Within r²SCAN shifted to the HSE06 gap, Rb3PuF7 (Cm, no. 8) is found to have a refractive index at long wavelengths of 1.44, an electronic permittivity of 2.07, a refractive index at 589 nm of 1.45, a birefringence at long wavelengths of 0.012, a birefringence at 589 nm of 0.013 and a Abbe number of 72.
Within r²SCAN+rVV10 shifted to the HSE06 gap, Te2Se (Pnnm, no. 58) is found to have a refractive index at long wavelengths of 4.65, an electronic permittivity of 21.6, a refractive index at 589 nm of 3.82, a birefringence at long wavelengths of 1.965, a birefringence at 589 nm of 1.135 and an onset of direct absorption at 1 per μm of 1.07 eV.
Within r²SCAN+rVV10 shifted to the HSE06 gap, LaSe2F (Pm, no. 6) is found to have a refractive index at long wavelengths of 2.33, an electronic permittivity of 5.44, a refractive index at 589 nm of 2.46, a birefringence at long wavelengths of 0.252, a birefringence at 589 nm of 0.474 and an onset of direct absorption at 1 per μm of 1.50 eV.
Within r²SCAN+rVV10 shifted to the HSE06 gap, C12H12BIN8Pb (P-1, no. 2) is found to have a refractive index at long wavelengths of 1.81, an electronic permittivity of 3.27, a refractive index at 589 nm of 1.85, a birefringence at long wavelengths of 0.070, a birefringence at 589 nm of 0.086 and a Abbe number of 25.
Within r²SCAN+rVV10 shifted to the HSE06 gap, Cs2LiTmBr6 (Fm-3m) (remark: 4f levels left out) is found to have a refractive index at long wavelengths of 1.81, an electronic permittivity of 3.27, a refractive index at 589 nm of 1.84, a Abbe number of 34, an onset of direct absorption at 1 per μm of 5.70 eV and a theoretical onset above band gap of 0.19 eV.
matlockite-type CaIF was studied in r²SCAN+rVV10 shifted to the HSE06 gap, where its refractive index at long wavelengths equals 1.91, its electronic permittivity equals 3.64, its refractive index at 589 nm equals 1.95, its birefringence at long wavelengths equals 0.090, its birefringence at 589 nm equals 0.102 and its Abbe number equals 29.
Measurements on As2SeS2 (amorphous) find a refractive index of 2.55 (at 1550 nm). As2SeS2 (P2_1/c, no. 14) was studied in r²SCAN+rVV10 shifted to the HSE06 gap, where its refractive index at long wavelengths equals 2.92, its electronic permittivity equals 8.55, its refractive index at 589 nm equals 3.29, its birefringence at long wavelengths equals 0.406, its birefringence at 589 nm equals 0.548 and its onset of direct absorption at 1 per μm equals 2.41 eV.
K3ZnF5 (I4/mcm, no. 140) was studied in r²SCAN shifted to the HSE06 gap, where its refractive index at long wavelengths equals 1.42, its electronic permittivity equals 2.01, its refractive index at 589 nm equals 1.42, its birefringence at long wavelengths equals 0.004, its birefringence at 589 nm equals 0.005 and its Abbe number equals 92.
Within r²SCAN+U shifted to the HSE06 gap, LiCaUF8 (I-4, no. 82) is found to have a refractive index at long wavelengths of 1.56, an electronic permittivity of 2.43, a refractive index at 589 nm of 1.58, a birefringence at long wavelengths of 0.044, a birefringence at 589 nm of 0.048 and a Abbe number of 43.
Within r²SCAN+rVV10 shifted to the HSE06 gap, Cs3Y3PuS8 (R-3m) is found to have a refractive index at long wavelengths of 2.14, an electronic permittivity of 4.57, a refractive index at 589 nm of 2.32, a birefringence at long wavelengths of 0.151, a birefringence at 589 nm of 0.303 and an onset of direct absorption at 1 per μm of 2.17 eV.
Rb2ScNpTe4 (P2/m, no. 10) was studied in r²SCAN+rVV10 shifted to the HSE06 gap, where its refractive index at long wavelengths equals 2.57, its electronic permittivity equals 6.62, its refractive index at 589 nm equals 3.19, its birefringence at long wavelengths equals 0.335, its birefringence at 589 nm equals 0.870 and its onset of direct absorption at 1 per μm equals 1.43 eV.
Within r²SCAN+rVV10 shifted to the HSE06 gap, Sr5As3H (P6_3/mcm, no. 193) is found to have a refractive index at long wavelengths of 2.79, an electronic permittivity of 7.80, a refractive index at 589 nm of 3.30, a birefringence at long wavelengths of 0.035, a birefringence at 589 nm of 0.276 and an onset of direct absorption at 1 per μm of 1.77 eV.
Within r²SCAN shifted to the HSE06 gap, LiVO2(TeO3) (P212121) is found to have a refractive index at long wavelengths of 2.13, an electronic permittivity of 4.53, a refractive index at 589 nm of 2.21, a birefringence at long wavelengths of 0.130, a birefringence at 589 nm of 0.149 and a Abbe number of 19.
Ni(IO3)2·4H2O (P21/c) was studied in r²SCAN+rVV10 shifted to the HSE06 gap, where its refractive index at long wavelengths equals 1.77, its electronic permittivity equals 3.12, its refractive index at 589 nm equals 1.79, its birefringence at long wavelengths equals 0.088, its birefringence at 589 nm equals 0.094 and its Abbe number equals 41.
Within r²SCAN shifted to the HSE06 gap+SOC, Ba2Pa2O7 (Imma, no. 74) is found to have a refractive index at long wavelengths of 1.92, an electronic permittivity of 3.68, a refractive index at 589 nm of 1.95, a birefringence at long wavelengths of 0.021, a birefringence at 589 nm of 0.022 and a Abbe number of 42.
C3H7NO (P-1, no. 2) was studied in r²SCAN+rVV10 shifted to the HSE06 gap, where its refractive index at long wavelengths equals 1.60, its electronic permittivity equals 2.55, its refractive index at 589 nm equals 1.61, its birefringence at long wavelengths equals 0.210, its birefringence at 589 nm equals 0.227 and its Abbe number equals 47.